DFT results

At the transition-state theory on r2SCAN+rVV10 level, the reaction Si2H6(g) → Si2H5* + H* (dissociative adsorption) at the two atoms of one dimer (bare Si and bare Si) on otherwise Br-saturated Si(001)(2×1) (A = 2.36 nm² per surface cell) (remark: this method missed its lab check on barriers) shows a log10 of the rate of crossing the barrier in s⁻¹ (from the gas at 1 Torr, per free site, 400 °C) of 4.0, a log10 of the rate of crossing the barrier in s⁻¹ (from the gas at 1 Torr, per free site, 600 °C) of 3.4, a log10 of the rate of crossing the barrier in s⁻¹ (from the gas at 1 Torr, per free site, 800 °C) of 3.1, a log10 of the rate of crossing the barrier in s⁻¹ (from the gas at 1 Torr, per free site, 1000 °C) of 2.9, a log10 of the rate constant of crossing the barrier in s⁻¹ (from the adsorbed state, 400 °C) of 11.1 and a log10 of the rate constant of crossing the barrier in s⁻¹ (from the adsorbed state, 600 °C) of 11.4.
At the transition-state theory on HSE06-D3(BJ)//r2SCAN+rVV10 level, the etch step (*O)2SiF2 + HF(g) → (*O)SiF3 + *OH (HF breaking the Si-O back bond; once the site has reacted with 1 HF) on hydroxylated α-cristobalite SiO2(101) surface with a single-silanol density of 4.9 OH/nm² (surface area of 1.63 nm² per cell) (remark: r2SCAN+rVV10 missed its lab check on barriers; a higher saddle may lie on the way) shows a log10 of the rate of crossing the barrier in s⁻¹ (from the gas at 1 Torr, per free site, 25 °C) of -12.3, a log10 of the rate of crossing the barrier in s⁻¹ (from the gas at 1 Torr, per free site, 250 °C) of -6.3, a log10 of the rate of crossing the barrier in s⁻¹ (from the gas at 1 Torr, per free site, 600 °C) of -3.1, a log10 of the rate constant of crossing the barrier in s⁻¹ (from the adsorbed state, 25 °C) of -11.8, a log10 of the rate constant of crossing the barrier in s⁻¹ (from the adsorbed state, 250 °C) of -1.7 and a log10 of the rate constant of crossing the barrier in s⁻¹ (from the adsorbed state, 600 °C) of 3.8.